MoHCp(CO)3 adsorbed on Mo(110)
functional: rev-vdW-DF2
remark: some starts fell apart, so it may be short-lived
shortest bond from adsorbate Mo to surface Mo: 2.85 Å
shortest C–Mo bond length between adsorbate and surface: 2.08 Å
shortest O–Mo bond length between adsorbate and surface: 2.13 Å
shortest H–Mo bond length between adsorbate and surface: 1.87 Å
longest Mo–C bond in the adsorbed species: 2.35 Å
d_max(C-C) within the adsorbate: 1.43 Å